Computed values

Ba2LaNbO6 [C2/m], +2% biaxial strain in the (001) plane, other dimensions held; PBEsol; average nearest-neighbor distance 2.195 angstrom; shortest Ba–neighbor distance in the first coordination shell 2.719 angstrom; first-shell Ba bond distance (max.) 2.870 angstrom